Q: What does PBE give for TlYbI3 (space group Cmcm)?
A: The V/N is 41 Å^3/atom.

Q: What does HSEsol give for tetragonal Cs2AgInBr6 (space group I-42m, no. 121)?
A: The V/N is 43 Å^3/atom.

Task: estimate the r2SCAN+U result for rhombohedral CoMn2MoO6 (space group R3, no. 146).
Answer: energy gain of the FM state over the most stable alternative spin configuration -29 meV per magnetic atom

Q: What does r2SCAN+D4 give for NHS2F6 (space group P1)?
A: The formation energy from the elements is -1.3 eV/atom.

Q: What does r2SCAN+U give for tetragonal Rb2CoPdF6 (space group P4/mmm, no. 123)?
A: The mass per unit volume is 4.98 g/cm^3.

Task: estimate the an optimally tuned hybrid with spin-orbit coupling result for RbBiHf2O6 (space group Cm).
Answer: calculated bandgap 5.1 eV

Q: What does r2SCAN+U give for monoclinic Co2O(PO4) (space group C2/c, no. 15)?
A: The highest magnetic moment on any atom is 2.93 μ_B, the net magnetization is 0.00 T and the energy gain of the FM state over the most stable alternative spin configuration is -113 meV per magnetic atom.

Q: What does PBE give for rhombohedral Li6BN3 (space group R-3c, no. 167)?
A: The mass per unit volume is 1.92 g/cm^3, the energy relative to the most stable decomposition products is 62 meV atom⁻¹ and the cohesive energy of the solid is 3.77 eV/atom.

Task: estimate the r2SCAN result for tetragonal SrAu2F8 (space group I4/m, no. 87).
Answer: net magnetization 0.0 μB/atom

Task: estimate the r2SCAN+rVV10 result for LiGdCl4 (space group I41/a).
Answer: highest magnetic moment on any atom 6.97 μ_B, net magnetization 0.60 T and energy gain of the FM state over the most stable alternative spin configuration 0.0 meV per magnetic atom

Q: What does r2SCAN give for Fe2Os(CN)6 (space group P-31m)?
A: The net magnetization is 0.0 μB/atom.

Task: estimate the PBE result for tetragonal SrLa4As2Te (space group I4/mcm, no. 140).
Answer: V/N 30 Å^3/atom